DFT results

Within PET-OMat-S (machine-learned potential), Li3Cu5 in P3m1 is found to have a wavenumber of the lowest-lying optical phonon at the Brillouin zone centre (negative if imaginary) of 31.12 1/cm.

Within PET-OMat-S (machine-learned potential), AgHf₂Sb₃ in P-4m2 is found to have a wavenumber of the lowest-lying optical phonon at the Brillouin zone centre (negative if imaginary) of 53.86 1/cm.